Formula	Space group	Theory	Remark	ΔH$_{mix}$ relative to GaAl$_3$N$_4$ (Pm) and BAl$_3$N$_4$ (Pm) [meV atom⁻¹]
GaBAl$_6$N$_8$	Pm, monoclinic	optB88-vdW	doubtful: it includes the strain energy of another functional's geometry	20.68